Calculated properties

H_i near the SiO2/Si0.75Ge0.25(001) interface, Si0.75Ge0.25 strained to Si, d = 5.6 Å from interface 1 into a-SiO2, bonding: 1 O (q = +1), 1 Si (q = -1) | r²SCAN (remark: one site in one model; its depth differs with its charge; the same calculation in HSE06 missed its lab check) | trap energy ET − EV for the +1/-1 transition, with respect to the Si0.75Ge0.25 valence band: 0.37 eV